First-principles data

According to PBEsol on HSE06 geometries, Co on Al's site in wurtzite AlN (space group P63mc) (charge +1, spin 5/2, about C3v symmetry, nucleus: Al with 4 N at 1.88 to 1.94 Å, 3.1 Å from the atom with the most spin, mean of 3 alike) (remark: the isotropic part lacks core polarization) has an isotropic ²⁷Al HFCC of 2.30 MHz and a ²⁷Al dipolar hyperfine coupling b (A_∥ = a_iso + 2b) of 1.01 MHz.